compound  case  method  remark  total spin moment m$_s$ of the cell [μ_B]  max. atomic spin moment m$_s$ [μ_B]
orthorhombic lithium magnesium nitride  neutral lithium vacancy defect, 24 atoms per supercell  HSE06 hybrid DFT  doubtful  0.247  0.055